Simulation summary

* TiO2-II (Pbcn), -0.75% biaxial strain in the (100) plane: Buckingham (force field) energy relative to the unstrained cell 0.923 meV/atom, mean in-plane stress, positive in tension -1.998 GPa
* Ga₂AsBi (P-4m2), -0.75% (110) biaxial strain: PBE energy relative to the unstrained cell 0.761 meV/atom, mean in-plane stress, positive in tension -0.520 GPa
* Cd2ZnSeTe2 (P3m1), +1.5% biaxial strain in the (0001) plane, other dimensions held: PET-OMAD-S (machine-learned potential) energy relative to the unstrained cell 4.284 meV/atom, mean in-plane stress, positive in tension 1.476 GPa
* bismuth orthophosphate (Cmcm), +0.75% (010) biaxial strain: PBEsol energy relative to the unstrained cell 0.826 meV/atom, mean in-plane stress, positive in tension 1.492 GPa